Simulation summary

CsCl-type LaHg (Pm-3m, cubic), neutral V<sub>La</sub>, Hg-rich environment, 32 atoms per supercell
functional: PET-MAD-S 1.6 (machine-learned potential)
E<sub>form</sub>: 0.60 eV

W<sub>2</sub>Mo<sub>2</sub>S<sub>7</sub>Se (P3m1, trigonal)
functional: WC
theoretical largest energy gap near the Fermi level: 0.615 eV
theoretical energy separation between the highest filled and lowest empty states: 0.615 eV

SnZn<sub>3</sub>O<sub>4</sub> (Cm, monoclinic)
functional: r2SCAN
hole effective mass (harmonic mean over directions): 2.986 m_0

K<sub>2</sub>SnTe<sub>3</sub> (Cmce, orthorhombic), (001) surface plane, 8.8 Å thin film
functional: MACE-MPA-0 (machine-learned potential)
surface energy γ: 0.13 J/m^2

AlGa<sub>2</sub>BNP<sub>3</sub> (Pm, monoclinic)
functional: MACE-MPA-0 (machine-learned potential)
formation energy from the elements: -0.33 eV per atom

Sb<sub>2</sub>Ge<sub>3</sub>O<sub>9</sub> (P6<sub>3</sub>/m, hexagonal), nanosheet, 1 layer thick
functional: MACE-MPA-0+D3(BJ) (machine-learned potential)
energy of cleavage: 0.72 J/m^2

Fe<sub>3</sub>Co<sub>2</sub>Pt (P2/m, monoclinic), (100) surface plane, 6.3 Å thin film
functional: PBE
net magnetic moment μ: 2.13 Bohr magnetons per atom

ScInN2 (I41/amd), (001) surface, 9.1 Å film
functional: PBEsol
average nearest-neighbor distance: 2.209 angstrom
vertical distance between the film's topmost and bottommost nuclei: 6.892 angstrom
smallest interatomic separation: 2.113 angstrom

AlB<sub>2</sub>N<sub>3</sub> (Amm2, orthorhombic)
functional: rVV10
remark: doubtful: the cell and its end members may not have kept one structure
enthalpy of mixing ΔH<sub>mix</sub> from the P-6m2 end members BN and AlN: 129.0 meV/atom

RhCo (P-6m2, hexagonal), with +2% equibiaxial strain applied parallel to (0001)
functional: PBEsol
D(E) averaged from about 0.4 eV below to about 0.4 eV above E<sub>F</sub>: 1.251 states/eV per atom
DOS spin polarization near E<sub>F</sub>: -7.61 %
max. atomic spin moment m<sub>s</sub>: 1.920 μB

Si<sub>3</sub>C (P3m1, trigonal), neutral V<sub>Si</sub> (site 1 of 9), C-rich environment, 36 atoms per supercell
functional: PET-MAD-S 1.6 (machine-learned potential)
E<sub>form</sub>: -0.04 eV

Ca<sub>4</sub>Se<sub>3</sub>O (Pm-3m, cubic)
functional: PBEsol
relative permittivity ε<sub>r</sub> (electronic contribution, averaged over directions): 5.602
n<sub>avg</sub> (long-wavelength limit, mean over directions): 2.367
birefringence (n<sub>e</sub> − n<sub>o</sub>): 0.000

In<sub>5</sub>GaP<sub>6</sub> (P3m1, trigonal)
functional: PET-OMat-S (machine-learned potential)
elastic stiffness constant C<sub>44</sub>: 28.94 GPa
isotropic Poisson ratio (VRH): 0.269
estimated Vickers hardness (empirical correlation): 4.930 GPa

CuSe (Pmmn, orthorhombic)
functional: PBE+D3(BJ)
D(E) averaged from about 0.2 eV below to about 0.2 eV above E<sub>F</sub>: 0.476 states/eV per atom
average Fermi velocity: 5.226 10⁵ m/s

Cu2Sb-type MnAlGe (P4/nmm, tetragonal), (100) surface plane, 3.8 Å thin film
functional: PBEsol
net magnetic moment μ: 0.96 Bohr magnetons per atom

Hf<sub>2</sub>Zr<sub>3</sub>S<sub>10</sub>, Se<sub>S</sub> (site 2 of 5) in a sheet, 1 in every 20 substituted
functional: r2SCAN
VBM depth below vacuum: 6.72 eV